First-principles data

the Σ33 (441)[1-10] symmetric tilt grain boundary in bcc Ta | r2SCAN (remark: may depend on the cell's size) | shortest Ta–Ta interatomic distance 2.62 Å
gas-phase silylation Ru(acac)2(CO)2 + Si2H6 → Ru(SiH3)(acac)(CO)2 + SiH3OC(CH3)(CHC(CH3)(O)), acac: acetylacetonate | PW6B95-D3(BJ)//ωB97X-D3(BJ) (remark: not checked against measurements; part of the path wasn't followed, so the barrier may be higher; a far lower saddle may exist) | ΔH‡(298 K) relative to separated reactants on the singlet surface 122.7 kJ/mol
amorphous SiO2 surface with OH at an areal density of 4.1 nm⁻², C atom (in C2H6HfO2; bonded to 3 H and O; 0.9 Å above the adsorbate-free surface's top heavy atom) of the adsorbed product of the step O-H* + O-Hf(OMe)3* → (O)2Hf(OMe)2* + MeOH (earlier: Hf(OMe)4 monomer binds at O-H and loses OMe as MeOH), areal coverage of 0.69 per square nanometer | r2SCAN ΔSCF on r2SCAN+rVV10 geometries (remark: its lab check passed, but had no case like this; one small patch, and a learned potential made the glass; the surface is metastable, as it has a lower form; the product may have lower forms) | C 1s core-level binding energy (CLBE, from the surface's pre-adsorption vacuum level, aligned to one measured peak) 292.58 eV
gaseous ZrCl3(OiPr)⁻, doublet, anion of: trichloro(isopropoxo)zirconium | ωB97X-D3(BJ) | E_ZPE 2.752 eV
gas-phase reaction MoOF4 + cyclo[NHSiH2NHSiH2] → MoO(NHSiH2NHSiH2F)F3, second reactant: a molecular model of a silazane ring of two Si; surface modeled: silicon nitride | transition-state theory with Eckart tunneling on PBE0-D3(BJ)//ωB97X-D3(BJ) (remark: not checked against measurements; a structure keeps a stray imaginary mode; overstated, as the saddle lies below the reactants) | log10 rate constant (cm3 molecule-1 s-1, 100 °C, high-P limit) -10.6 | log10 rate constant (cm3 molecule-1 s-1, 200 °C, high-P limit) -11.5 | log10 rate constant (cm3 molecule-1 s-1, 300 °C, high-P limit) -12.1 | log10 rate constant (cm3 molecule-1 s-1, 400 °C, high-P limit) -12.5
near-interface hydrogen interstitial in Al2O3/4H-SiC(0001), 3.7 Å into the amorphous Al2O3 from interface 1, the Si face, (0001), of 4H-SiC against Al2O3, bonded to 1 O at charge +1, bonded to 2 Al at charge -1 | HSE06 (remark: one site in one model; its depth differs with its charge) | net magnetic moment (spin only) in charge state +1 0.00 μ_B | nearest-neighbour distance of the H atom (H–O), q = +1 0.971 Å | q_IAO(H), charge state +1 0.41 e
scission of SiCl3F* into SiCl2F* and Cl* on the (011) face of IrSi terminated by Si (axes b < a < c) | RPBE//rev-vdW-DF2 | transition-state energy relative to the gas-phase reactant 1.35 eV
amorphous Ga2O3 (a-Ga2O3), Ga atom (bonded to 4 O; to 5 O without the defect; 2.38 Å from the defect) at an O vacancy holding two H (charge +2; as one H on metal and a hydroxyl; the missing O was bonded to 3 Ga; nearest metals Ga at 1.8 Å, Ga at 1.9 Å, Ga at 2.4 Å, Ga at 3.1 Å and Ga at 3.5 Å) | LAK on r2SCAN geometries (remark: such values missed their lab check; a learned potential made the glass) | C_Q(⁷¹Ga) 54.1 MHz
HF-adsorbed β-Si3N4(0001) (1.3 HF per nm², starting termination 6.0 F and 6.0 NH per nm²), removal of one surface atom as SiF4(g), 1.50 nm² surface cell | rev-vdW-DF2//r2SCAN+rVV10 (remark: not checked against measurements; a rebuilt layer, which a real surface needn't reach; an upper bound) | E_removal (easiest site found, any ligands from the surface) 4.06 eV
gas-phase reaction Ru(CH3)Cp(CO)2 → Ru(CH3)Cp(CO) + CO | r2SCAN-D4//PBE0-D3(BJ) (remark: the same calculation in ωB97M-V missed its lab check) | ΔH_rxn at 298 K 234.1 kJ/mol
pair of neutral Sr and Zr atoms in vacuum, lowest electronic state found, interaction energy divided by the bare nuclear Coulomb repulsion | scalar-relativistic r2SCAN (remark: not checked against measurements) | φ(r = 0.3 Å) 0.130 | φ(r = 0.35 Å) 0.101 | φ(r = 0.4 Å) 0.0812 | φ(r = 0.45 Å) 0.0667 | φ(r = 0.5 Å) 0.0530 | φ(r = 0.6 Å) 0.0346
solid Cu(C7H10)(C5F7O2) (C7H10 has SMILES C=C(C)C#CCC, C5F7O2 has SMILES O=C(C(F)=C([O-])C(F)(F)F)C(F)(F)F), molecular solid crystallizing in P21/c, primitive cell containing 4 formula units | PBE0-D4//rev-vdW-DF2 (remark: the same calculation in rev-vdW-DF2 missed its lab check on differences between like compounds; melting and decomposition are ignored; this method overstates metal-organics' vapor pressures, on average over tenfold) | base-10 logarithm of the vapor pressure in Pa at 25 °C 0.9 | base-10 logarithm of the vapor pressure in Pa at 75 °C 3.3 | base-10 logarithm of the vapor pressure in Pa at 125 °C 5.1 | temperature for a sublimation pressure of 1 Torr 322 K